First-principles data

Within DFT (PBEsol), TiFe₄In (F-43m, No. 216) ((111) plane strained biaxially by +2.4%, remaining dimensions unchanged) (remark: doubtful) is found to have an energy relative to the unstrained cell of 17.58 meV/atom and a mean in-plane stress, positive in tension of 8.795 GPa.
Within WC, Fe3Ir (P63/mmc) is found to have a density of states within about 0.2 eV of the Fermi level of 1.208 states/eV per atom.